Computed values

HSE gives tetragonal SrIr4SnP2 [P4/mmm, no. 123] a calculated fundamental gap including spin–orbit effects of 0.00 eV.
r2SCAN+rVV10 gives La3RhSe2 [I4/mmm] an unscreened plasma frequency of 3.54 eV, an rms band velocity at the Fermi level of 4.40 ×10⁵ m/s, an interconnect figure of merit ρλ of 19.4 ×10⁻¹⁶ Ω m², a minimum plasma frequency of 2.61 eV, a maximum Drude plasma frequency of 3.93 eV and a ρλ product along the best axis of 16.5 ×10⁻¹⁶ Ω m².
r2SCAN+rVV10 gives monoclinic PtTe2S6 [C2/m, no. 12] a modulus of elasticity in shear of 10.4 GPa, a Young's modulus E of 27.5 GPa, a ν of 0.33, a crystallographic density Dx of 4.96 g/cm3, an incompressibility K of 20.1 GPa and an elastic anisotropy (universal index) of 5.3.
r2SCAN+U gives tetragonal Mg30ZnNiO32 [P4/mmm, no. 123] a shortest Mg–O bond length of 2.08 Å, a shortest Ni–O bond length of 2.11 Å and a shortest Zn–O bond length of 2.13 Å.
r2SCAN+rVV10 gives monoclinic BaSn2Te3 [C2/c, no. 15] a ratio of bulk to shear moduli (K/G) of 2.62, a longitudinal acoustic velocity of 2.83 km s⁻¹, a shear sound velocity of 1.43 km s⁻¹, an average sound speed v_avg of 1.60 km s⁻¹, a Debye temperature (ΘD) of 143 K and a minimal lattice thermal conductivity (k_min) of 0.29 W/m·K.
r²SCAN gives cubic Ba2GaIrO6 [Fm-3m, no. 225] a mean Ir spin magnetic moment including the spin polarization it induces of 1.99 μB.
r2SCAN+rVV10 predicts that hexagonal InGa3Se4 [P63mc, no. 186] has a selenium 4p occupation number per atom of 4.4 and a mean energy of the filled selenium 4p states measured from the valence band edge of -3.14 eV.
r²SCAN predicts that BaPt2ZnIn [I-4m2] has a barium 5p occupation number per atom of 6.0, an occupied Ba 5p band centre relative to EF of -13.36 eV, a platinum 5d occupation number per atom of 9.3, an occupied Pt 5d band centre relative to EF of -3.04 eV, a zinc 3d occupation number per atom of 10 and an occupied Zn 3d band centre relative to EF of -7.29 eV.
r²SCAN gives Ba2Pd7ZnP3 [I-4m2] a bulk modulus K of 100 GPa.
r2SCAN+rVV10 predicts that triclinic C16H11N3 [P-1, no. 2] has a bandgap pressure coefficient αP of -138 meV/GPa, a calculated dE_g/d ln V of 1.60 eV, a calculated change in the smallest direct energy gap per unit volumetric strain of 1.57 eV and an incompressibility K of 11.6 GPa.
r²SCAN predicts that cubic Y3MgC [Pm-3m, no. 221] has an average net Bader charge per Y atom of 1.36 e, an average net Bader charge per Mg atom of -1.59 e and an average net Bader charge per C atom of -2.49 e.
r2SCAN+U gives Pu2O(AsO4)2 [C2221] an average volume per atom of 16.4 Å³/atom.